First-principles data

formula & space group & system & method & volume [Å³ per atom] \\
\hline
CsNa$_{2}$P & R3m & - & MACE-MPA-0 (machine-learned potential) & 34 \\
PSe$_{4}$Zn$_{2}$ & I$\bar{4}$2m & - & SevenNet-l3i5 (machine-learned potential) & 25 \\
GaIn$_{3}$P$_{3}$Sb & R3m & -1.5% axial strain in the [1$\bar{1}$00] direction & r²SCAN+SOC & 26 \\
Al$_{3}$AsP$_{2}$ & I$\bar{4}$m2 & - & r²SCAN+D4 & 21 \\